{"formula": "monoclinic HfO₂", "sg": "P2₁/c, No. 14", "case": "Se atom occupying an O lattice site (Se_O), charge +3, spin 1/2, on the O site with 3 Hf at a mean 2.08 Å, about C1 symmetry, nucleus: Se with 2 O at 1.93 to 1.98 Å and 3 Hf at 2.55 to 2.83 Å, part of the defect and with the most spin", "xc": "DD-PBE0 on HSE06 geometries", "remark": "this charge is never the stable one; the isotropic part lacks core polarization", "Fermi contact hyperfine parameter a of ⁷⁷Se [MHz]": 1124, "⁷⁷Se anisotropic HFCC A_dip (A∥ = A_iso + 2A_dip) [MHz]": 266}